Calculated properties

Crystal & Symmetry & Method & Lightness in the CIE L*a*b* color space & Colour parameter a* & Yellowness (b*) & Chroma C* \\
\hline
AlZn$_2$Ca$_8$ & Immm, No. 71 & r²SCAN & 81 & 5 & 5 & 7 \\
TiRhP & P-62m & r²SCAN & 75 & -1 & 1 & 2 \\
TaZr$_2$Y$_3$N$_6$ & C2/m, No. 12 & r²SCAN & 87 & -8 & 68 & 68 \\
AlZn$_2$Mg$_8$ & Immm, No. 71 & r²SCAN & 93 & 0.00 & -1 & 1 \\
BaMg2Sn2 & P4/nmm & r²SCAN & 75 & -3 & -7 & 8 \\
Mg5Al2Sn & I4/mcm & r²SCAN & 89 & 0.00 & -1 & 1 \\
SnPd$_4$BaP$_2$ & P4/mmm, No. 123 & r²SCAN & 78 & -3 & 9 & 9 \\
antiperovskite ZnMn$_3$N & - & r²SCAN & 75 & 1 & 4 & 5 \\
LaCaBa$_2$Se$_4$ & P2/m, No. 10 & r2SCAN+rVV10 & 39 & -1 & -13 & 13 \\
InTa$_2$Ti$_2$ & I4/mmm, No. 139 & r²SCAN & 78 & 4 & 8 & 9 \\
AlGa$_6$Mg & P4/mmm, No. 123 & r²SCAN & 90 & 0.00 & -1 & 1 \\
Ni$_2$Mg$_3$Tb$_2$ & Cmmm, No. 65 & r²SCAN & 84 & -1 & 3 & 4 \\
Ti$_6$NiN$_4$ & Cmcm, No. 63 & r²SCAN & 76 & 4 & 3 & 5 \\
Mn$_2$Ta$_3$ & P4/mmm, No. 123 & r²SCAN & 80 & 0.00 & -1 & 1 \\
Zn$_6$RhNiSr$_2$ & Fm-3m, No. 225 & r²SCAN & 67 & 5 & -11 & 12 \\
Sn$_2$PO$_4$ & C2, No. 5 & r2SCAN+rVV10 & 67 & 0.00 & 4 & 4 \\